At the r²SCAN+rVV10 level, NaBa2Cu3S5 (No. 12) shows a cohesive energy of 4.24 eV per atom. According to r²SCAN+rVV10, alpha-quartz-type GaAsO4 has a cohesive energy of 4.60 eV per atom. At the r²SCAN level, Tl2Hg3S4 (C2/c) shows a cohesive energy of 2.24 eV per atom. At the r²SCAN+rVV10 level, BiO(IO3) (No. 29) shows a cohesive energy of 3.43 eV per atom. According to AFQMC, Sb2O5 (C2/c) (on the r2SCAN structure) has a cohesive energy of 4.13 eV per atom. In experiments on it, the cohesive energy is 4.2 eV per atom. At the RPA level, Ni2B (No. 140) (structure from r2SCAN relaxation) shows a cohesive energy of 4.92 eV per atom. At the r²SCAN level, SnF4 (No. 139) shows a cohesive energy of 3.94 eV per atom. In experiments on it, the cohesive energy is 3.69 eV per atom (heats of formation). According to r²SCAN, Sr(OH)2 (Pnma) has a cohesive energy of 4.40 eV per atom. According to r²SCAN, spinel FeV2O4 has a cohesive energy of 5.92 eV per atom. At the r²SCAN+rVV10 level, K2Mo3O10 (C2/c) shows a cohesive energy of 5.44 eV per atom. At the AFQMC level, Na2SiO3 (No. 36) (structure from r2SCAN relaxation) shows a cohesive energy of 5.13 eV per atom. According to r²SCAN+rVV10, defect chalcopyrite HgIn2Te4 has a cohesive energy of 2.67 eV per atom. According to r²SCAN, Cs2CdGe3Se8 (P212121) has a cohesive energy of 3.21 eV per atom. At the r²SCAN+rVV10 level, alpha-B6O shows a cohesive energy of 6.57 eV per atom. At the r²SCAN+rVV10 level, In2Te3 (No. 44) shows a cohesive energy of 2.97 eV per atom. In the lab, In2Te3 (F-43m) shows a cohesive energy of 2.72 eV per atom (heats of formation). According to diffusion Monte Carlo, stibnite-type Bi2S3 (geometry optimized at the r²SCAN+rVV10 level) has a cohesive energy of 3.06 eV per atom. As measured, it has a cohesive energy of 1393.7 kJ/mol (298 K, standard enthalpy of atomisation). At the r²SCAN+rVV10 level, fluorite-type SrCl2 (Fm-3m) shows a cohesive energy of 4.45 eV per atom. Experiment gives it a cohesive energy of 302.7 kcal/mol (298 K). According to diffusion Monte Carlo, rock-salt MgS (Fm-3m) (on the r2SCAN structure) has a cohesive energy of 3.93 eV per atom. Experiment gives it a cohesive energy of 185 kcal/mol (298 K). At the r²SCAN level, NaCl-type BaO shows a cohesive energy of 5.19 eV per atom. As measured, it has a cohesive energy of 983 kJ/mol (298.15 K, enthalpy of atomisation at 298 K). At the r²SCAN level, NiPS3 (C2/m) shows a cohesive energy of 3.79 eV per atom. According to r²SCAN, AlB2-type NbB2 has a cohesive energy of 7.03 eV per atom. In experiments on it, the cohesive energy is 480.3 kcal/mol (derived from formation enthalpy at 298 K). According to r²SCAN+rVV10, Rb2AgVS4 (No. 70) has a cohesive energy of 3.88 eV per atom. According to diffusion Monte Carlo, tetragonal MgH2 (structure from r2SCAN relaxation) has a cohesive energy of 2.35 eV per atom. When MgH2 (P42/mnm) is measured, the cohesive energy is 658.3 kJ/mol (enthalpy of atomisation at 298 K). At the RPA level, Zr2Ag (No. 139) (structure from r2SCAN relaxation) shows a cohesive energy of 4.98 eV per atom.